Simulation summary

Formula  Case  Theory  Remark  Result
a shorted capacitor of wurtzite Al0.67Sc0.33N (0001) between Ti-ended TiN(111) electrodes  8 cation planes thick, ordered alloy with zigzag chains of the rarer cation, rock-salt TiN strained to fit the film, abrupt single-domain model, with W in place of the metal of the electrode's first plane at its top interface, polarized toward the top interface  r²SCAN+rVV10  not checked against measurements; the electrode is strained by up to 5.6%; an electrode reconstructed  out-of-plane zero-field polarization of the structure in the film's middle (counted from the layered hexagonal structure) 110.7 μC/cm²; electric displacement field in the film's middle 112.9 μC/cm²; out-of-plane strain in the film's middle (relative to the bulk at the same in-plane lattice) 0.6 %
orthorhombic (Pca2_1) ZrO₂(001) ferroelectric capacitor with Mo(110) electrodes at zero bias  t = 10 cation planes, Mo (bcc) strained to film, abrupt, single-domain, P relative to Fm-3m fluorite  r²SCAN+rVV10  not checked against measurements  out-of-plane zero-field polarization of the structure in the film's middle (counted from cubic fluorite) 53.6 μC/cm²; electric displacement field in the film's middle 53.5 μC/cm²; out-of-plane strain in the film's middle (relative to the bulk at the same in-plane lattice) 0.0 %; mean out-of-plane polar cation-anion offset in the bulk 0.29 Å
a shorted capacitor of polar (Pca21) HfO2 (001) between Ti-ended TiB2(0001) electrodes  8 cation planes thick, AlB2-type TiB2 strained to fit the film, abrupt single-domain model, polarization counted from cubic fluorite  r²SCAN+rVV10  not checked against measurements  out-of-plane zero-field polarization of the structure in the film's middle (counted from cubic fluorite) 51.0 μC/cm²; electric displacement field in the film's middle 49.9 μC/cm²; out-of-plane strain in the film's middle (relative to the bulk at the same in-plane lattice) 0.1 %; mean out-of-plane polar cation-anion offset in the bulk 0.29 Å
MFM capacitor at 0 V (ferroelectric: Pca21 HfO₂ (111), both electrodes: Ni (111))  6 cation layers thick, fcc Ni strained to match the film, abrupt interfaces, single domain, polarization referenced to cubic fluorite  r²SCAN+rVV10  not checked against measurements  out-of-plane zero-field polarization of the structure in the film's middle (counted from cubic fluorite) 32.1 μC/cm²; electric displacement field in the film's middle 32.4 μC/cm²; out-of-plane strain in the film's middle (relative to the bulk at the same in-plane lattice) 0.0 %; mean out-of-plane polar cation-anion offset in the bulk 0.17 Å